{"formula": "rock salt AlN with Mg on 18.8% of the cation sites and compensating vacancies on 6.25% of the N sites", "case": "stress-free, one quasi-random Al39Mg9N45 cell", "xc": "HSE06 on r2SCAN+rVV10 geometries", "remark": "the same calculation in r2SCAN+rVV10 missed its lab check", "E − Ewz [meV per formula unit]": 140.3}
{"formula": "rock salt-type GaN:Ca,Sn (12.5% Ca, 12.5% Sn, relative to all cations)", "case": "cell and ions relaxed to zero stress, single Ga₃₆Ca₆Sn₆N₄₈ SQS cell", "xc": "r2SCAN+rVV10", "remark": "this method missed its lab check", "E − Ewz [meV per formula unit]": 558.0}
{"formula": "zinc blende AlN with Zn on 4.17% of the cation sites and Ge on 4.17% of the cation sites", "case": "stress-free, one quasi-random Al44Zn2Ge2N48 cell", "xc": "r2SCAN+rVV10", "remark": "not checked against measurements", "E − Ewz [meV per formula unit]": 50.2}
{"formula": "Cd-substituted ZnS in the layered hexagonal phase, kept flat, with Cd at 16.7% cation-site occupancy", "case": "cell and ions relaxed to zero stress, single Zn₄₀Cd₈S₄₈ SQS cell", "xc": "r2SCAN+rVV10", "remark": "not checked against measurements", "E − Ewz [meV per formula unit]": 318.7}
{"formula": "zinc blende GaN with Ca on 16.7% of the cation sites and Sn on 16.7% of the cation sites", "case": "stress-free, one quasi-random Ga32Ca8Sn8N48 cell", "xc": "GGA-PBEsol", "remark": "not checked against measurements", "E − Ewz [meV per formula unit]": 21.2}
{"formula": "rock salt GaN with Mg on 4.17% of the cation sites and Ta on 2.08% of the cation sites", "case": "stress-free, one quasi-random Ga45Mg2TaN48 cell", "xc": "GGA-PBEsol", "remark": "the same calculation in r2SCAN+rVV10 missed its lab check", "E − Ewz [meV per formula unit]": 760.3}
{"formula": "rock salt ZnO with S on 8.33% of the anion sites", "case": "σ = 0, Zn₄₈O₄₄S₄ supercell", "xc": "r2SCAN meta-GGA", "remark": "the same calculation in r2SCAN+rVV10 missed its lab check", "E − Ewz [meV per formula unit]": 280.1}
{"formula": "ZB ZnO containing 4.17% lithium and 4.17% scandium (cation basis)", "case": "cell and ions relaxed to zero stress, single Zn₄₄Li₂Sc₂O₄₈ SQS cell", "xc": "HSE06 on r2SCAN+rVV10 geometries", "remark": "not checked against measurements", "E − Ewz [meV per formula unit]": 33.8}
{"formula": "rock salt-type ZnO:Li,Ga (16.7% Li, 16.7% Ga, relative to all cations)", "case": "cell and ions relaxed to zero stress, single Zn₃₂Li₈Ga₈O₄₈ SQS cell", "xc": "DFT-LDA", "remark": "the same calculation in r2SCAN+rVV10 missed its lab check", "E − Ewz [meV per formula unit]": 80.6}
{"formula": "ZB AlN containing 16.7% beryllium and 16.7% zirconium (cation basis)", "case": "cell and ions relaxed to zero stress, single Al₃₂Be₈Zr₈N₄₈ SQS cell", "xc": "HSE06 on r2SCAN+rVV10 geometries", "remark": "not checked against measurements; sensitive to the k-mesh or electronic state", "E − Ewz [meV per formula unit]": 68.2}
{"formula": "lithium-substituted bulk ZnO in the graphite-like hexagonal phase (sheets held planar, 4.17% of cations substituted, compensated by removing 2.08% of the oxygen)", "case": "cell and ions relaxed to zero stress, single Zn₄₆Li₂O₄₇ SQS cell", "xc": "DFT-LDA", "remark": "not checked against measurements", "E − Ewz [meV per formula unit]": 102.1}
{"formula": "ZB AlN containing 25% magnesium and 25% hafnium (cation basis)", "case": "cell and ions relaxed to zero stress, single Al₂₄Mg₁₂Hf₁₂N₄₈ SQS cell", "xc": "r2SCAN+rVV10", "remark": "not checked against measurements", "E − Ewz [meV per formula unit]": 171.7}
{"formula": "ZB GaN containing 4.17% lithium and 4.17% phosphorus (cation basis)", "case": "cell and ions relaxed to zero stress, single Ga₄₄Li₂P₂N₄₈ SQS cell", "xc": "HSE06 on r2SCAN+rVV10 geometries", "remark": "not checked against measurements", "E − Ewz [meV per formula unit]": 43.9}
{"formula": "zinc blende Al0.67Sc0.33N with Zn on 2.08% of the cation sites and Ti on 2.08% of the cation sites", "case": "stress-free, one quasi-random Al30Sc16TiZnN48 cell", "xc": "GGA-PBEsol", "remark": "not checked against measurements", "E − Ewz [meV per formula unit]": 104.1}
{"formula": "ZB Al₀.₇₅Sc₀.₂₅N containing 4.17% zinc and 4.17% zirconium (cation basis)", "case": "cell and ions relaxed to zero stress, single Al₃₂Sc₁₂Zr₂Zn₂N₄₈ SQS cell", "xc": "DFT-LDA", "remark": "not checked against measurements", "E − Ewz [meV per formula unit]": 104.7}
{"formula": "rock salt-type ZnO:Na,Ga (8.33% Na, 8.33% Ga, relative to all cations)", "case": "cell and ions relaxed to zero stress, single Zn₄₀Na₄Ga₄O₄₈ SQS cell", "xc": "HSE06 on r2SCAN+rVV10 geometries", "remark": "the same calculation in r2SCAN+rVV10 missed its lab check", "E − Ewz [meV per formula unit]": 177.3}